Computed values

At the r2SCAN level, Mo<sub>2</sub>W<sub>4</sub>VNb [P-4m2, #115] (remark: metallic, and in good metals electrons carry most of the heat) shows a Pugh's ratio B/G of 2.26, a longitudinal sound velocity of 5.55 km s⁻¹, a transverse acoustic velocity of 2.93 km s⁻¹, an average speed of sound of 3.27 km s⁻¹, a θ<sub>D</sub> of 389 K and a κ<sub>L</sub>,min of 1.0 W/(m K).
At the r2SCAN+rVV10 level, C<sub>5</sub>H<sub>9</sub>NO<sub>6</sub>S [P-1, #2] shows a Pugh's ratio B/G of 1.61, a longitudinal sound velocity of 4.27 km s⁻¹, a transverse acoustic velocity of 2.49 km s⁻¹, an average speed of sound of 2.76 km s⁻¹, a θ<sub>D</sub> of 391 K and a κ<sub>L</sub>,min of 1.2 W/(m K).
At the r2SCAN+U level, Ni<sub>2</sub>CuGeO<sub>6</sub> [R3, #146] shows a Pugh's ratio B/G of 2.52, a longitudinal sound velocity of 7.20 km s⁻¹, a transverse acoustic velocity of 3.67 km s⁻¹, an average speed of sound of 4.11 km s⁻¹, a θ<sub>D</sub> of 579 K and a κ<sub>L</sub>,min of 1.8 W/(m K).
According to r2SCAN, PtRhNiV [I-4m2, #119] (remark: metallic, and in good metals electrons carry most of the heat) has a Pugh's ratio B/G of 1.99, a longitudinal sound velocity of 5.65 km s⁻¹, a transverse acoustic velocity of 3.10 km s⁻¹, an average speed of sound of 3.45 km s⁻¹, a θ<sub>D</sub> of 436 K and a κ<sub>L</sub>,min of 1.2 W/(m K).
According to r2SCAN, AuPd<sub>2</sub>Fe<sub>2</sub> [C2/m, #12] (remark: metallic, and in good metals electrons carry most of the heat) has a Pugh's ratio B/G of 3.55, a longitudinal sound velocity of 4.43 km s⁻¹, a transverse acoustic velocity of 2.00 km s⁻¹, an average speed of sound of 2.26 km s⁻¹, a θ<sub>D</sub> of 275 K and a κ<sub>L</sub>,min of 0.79 W/(m K).
According to r2SCAN+rVV10, AgCuBa<sub>2</sub>As<sub>2</sub> [P-6m2, #187] has a Pugh's ratio B/G of 1.59, a longitudinal sound velocity of 4.05 km s⁻¹, a transverse acoustic velocity of 2.37 km s⁻¹, an average speed of sound of 2.63 km s⁻¹, a θ<sub>D</sub> of 263 K and a κ<sub>L</sub>,min of 0.56 W/(m K).
At the r2SCAN level, LaMg2PtIn [I4mm] (remark: metallic, and in good metals electrons carry most of the heat) shows a Pugh's ratio B/G of 2.68, a longitudinal sound velocity of 3.73 km s⁻¹, a transverse acoustic velocity of 1.86 km s⁻¹, an average speed of sound of 2.09 km s⁻¹, a θ<sub>D</sub> of 215 K and a κ<sub>L</sub>,min of 0.50 W/(m K).
At the r2SCAN level, In<sub>5</sub>TiSc<sub>6</sub> [Cmmm, #65] (remark: metallic, and in good metals electrons carry most of the heat) shows a Pugh's ratio B/G of 2.05, a longitudinal sound velocity of 4.70 km s⁻¹, a transverse acoustic velocity of 2.55 km s⁻¹, an average speed of sound of 2.85 km s⁻¹, a θ<sub>D</sub> of 302 K and a κ<sub>L</sub>,min of 0.69 W/(m K).
At the r2SCAN level, ZnCuIrMg<sub>3</sub>Y<sub>3</sub> [P-6, #174] (remark: metallic, and in good metals electrons carry most of the heat) shows a Pugh's ratio B/G of 2.58, a longitudinal sound velocity of 4.20 km s⁻¹, a transverse acoustic velocity of 2.12 km s⁻¹, an average speed of sound of 2.38 km s⁻¹, a θ<sub>D</sub> of 254 K and a κ<sub>L</sub>,min of 0.61 W/(m K).
According to r2SCAN, AuPt<sub>2</sub>Sr<sub>8</sub> [C2/m, #12] (remark: metallic, and in good metals electrons carry most of the heat) has a Pugh's ratio B/G of 2.09, a longitudinal sound velocity of 2.83 km s⁻¹, a transverse acoustic velocity of 1.53 km s⁻¹, an average speed of sound of 1.71 km s⁻¹, a θ<sub>D</sub> of 147 K and a κ<sub>L</sub>,min of 0.28 W/(m K).
At the r2SCAN level, Ga<sub>4</sub>Rh<sub>4</sub>Ca<sub>3</sub> [I-43m, #217] (remark: metallic, and in good metals electrons carry most of the heat) shows a Pugh's ratio B/G of 2.76, a longitudinal sound velocity of 4.94 km s⁻¹, a transverse acoustic velocity of 2.44 km s⁻¹, an average speed of sound of 2.74 km s⁻¹, a θ<sub>D</sub> of 301 K and a κ<sub>L</sub>,min of 0.75 W/(m K).
At the r2SCAN level, MnCo<sub>2</sub>Ge [P4/mmm, #123] (remark: metallic, and in good metals electrons carry most of the heat) shows a Pugh's ratio B/G of 2.00, a longitudinal sound velocity of 6.28 km s⁻¹, a transverse acoustic velocity of 3.44 km s⁻¹, an average speed of sound of 3.83 km s⁻¹, a θ<sub>D</sub> of 504 K and a κ<sub>L</sub>,min of 1.4 W/(m K).
At the r2SCAN level, SrNbO3 [P4/mbm] (remark: metallic, and in good metals electrons carry most of the heat) shows a Pugh's ratio B/G of 2.00, a longitudinal sound velocity of 7.17 km s⁻¹, a transverse acoustic velocity of 3.93 km s⁻¹, an average speed of sound of 4.38 km s⁻¹, a θ<sub>D</sub> of 553 K and a κ<sub>L</sub>,min of 1.5 W/(m K).
At the r2SCAN level, PdNiV [C2/m, #12] (remark: metallic, and in good metals electrons carry most of the heat) shows a Pugh's ratio B/G of 2.84, a longitudinal sound velocity of 5.58 km s⁻¹, a transverse acoustic velocity of 2.73 km s⁻¹, an average speed of sound of 3.07 km s⁻¹, a θ<sub>D</sub> of 391 K and a κ<sub>L</sub>,min of 1.1 W/(m K).
According to r2SCAN+rVV10, InSb3Se6 [P21/m] has a Pugh's ratio B/G of 1.61, a longitudinal sound velocity of 2.93 km s⁻¹, a transverse acoustic velocity of 1.71 km s⁻¹, an average speed of sound of 1.90 km s⁻¹, a θ<sub>D</sub> of 187 K and a κ<sub>L</sub>,min of 0.39 W/(m K).
At the r2SCAN level, In<sub>2</sub>ZnPd<sub>9</sub> [P4/mmm, #123] (remark: metallic, and in good metals electrons carry most of the heat) shows a Pugh's ratio B/G of 4.89, a longitudinal sound velocity of 4.32 km s⁻¹, a transverse acoustic velocity of 1.73 km s⁻¹, an average speed of sound of 1.96 km s⁻¹, a θ<sub>D</sub> of 234 K and a κ<sub>L</sub>,min of 0.70 W/(m K).
According to r2SCAN+rVV10, C8H24MnN2Se10Sn4 [I-4] has a Pugh's ratio B/G of 1.96, a longitudinal sound velocity of 2.72 km s⁻¹, a transverse acoustic velocity of 1.50 km s⁻¹, an average speed of sound of 1.67 km s⁻¹, a θ<sub>D</sub> of 201 K and a κ<sub>L</sub>,min of 0.52 W/(m K).
According to r2SCAN, BiCoAs [P2<sub>1</sub>/c, #14] (remark: metallic, and in good metals electrons carry most of the heat) has a Pugh's ratio B/G of 1.52, a longitudinal sound velocity of 4.51 km s⁻¹, a transverse acoustic velocity of 2.67 km s⁻¹, an average speed of sound of 2.96 km s⁻¹, a θ<sub>D</sub> of 331 K and a κ<sub>L</sub>,min of 0.77 W/(m K).
According to r2SCAN+U, CaMnGe2O6 [C2/c] has a Pugh's ratio B/G of 2.13, a longitudinal sound velocity of 6.03 km s⁻¹, a transverse acoustic velocity of 3.24 km s⁻¹, an average speed of sound of 3.61 km s⁻¹, a θ<sub>D</sub> of 465 K and a κ<sub>L</sub>,min of 1.3 W/(m K).
At the r2SCAN level, Ga<sub>2</sub>Ca<sub>4</sub>N [I4<sub>1</sub>/amd, #141] (remark: metallic, and in good metals electrons carry most of the heat) shows a Pugh's ratio B/G of 1.39, a longitudinal sound velocity of 5.47 km s⁻¹, a transverse acoustic velocity of 3.31 km s⁻¹, an average speed of sound of 3.66 km s⁻¹, a θ<sub>D</sub> of 383 K and a κ<sub>L</sub>,min of 0.83 W/(m K).
According to r2SCAN+rVV10, C<sub>16</sub>H<sub>28</sub>Cl<sub>2</sub>N<sub>4</sub>PdS<sub>2</sub> [P-1, #2] has a Pugh's ratio B/G of 2.45, a longitudinal sound velocity of 3.29 km s⁻¹, a transverse acoustic velocity of 1.69 km s⁻¹, an average speed of sound of 1.89 km s⁻¹, a θ<sub>D</sub> of 263 K and a κ<sub>L</sub>,min of 0.81 W/(m K).
According to r2SCAN, UCr<sub>2</sub>K<sub>2</sub>S<sub>6</sub> [C2/m, #12] has a Pugh's ratio B/G of 1.88, a longitudinal sound velocity of 4.38 km s⁻¹, a transverse acoustic velocity of 2.44 km s⁻¹, an average speed of sound of 2.72 km s⁻¹, a θ<sub>D</sub> of 281 K and a κ<sub>L</sub>,min of 0.62 W/(m K).
According to r2SCAN, Mo<sub>5</sub>Nb<sub>4</sub>Zr [P4/mmm, #123] (remark: metallic, and in good metals electrons carry most of the heat) has a Pugh's ratio B/G of 3.40, a longitudinal sound velocity of 5.57 km s⁻¹, a transverse acoustic velocity of 2.56 km s⁻¹, an average speed of sound of 2.89 km s⁻¹, a θ<sub>D</sub> of 334 K and a κ<sub>L</sub>,min of 0.90 W/(m K).
According to r2SCAN+rVV10, C<sub>9</sub>H<sub>6</sub>O [P2<sub>1</sub>2<sub>1</sub>2<sub>1</sub>, #19] has a Pugh's ratio B/G of 2.53, a longitudinal sound velocity of 3.84 km s⁻¹, a transverse acoustic velocity of 1.95 km s⁻¹, an average speed of sound of 2.19 km s⁻¹, a θ<sub>D</sub> of 303 K and a κ<sub>L</sub>,min of 0.93 W/(m K).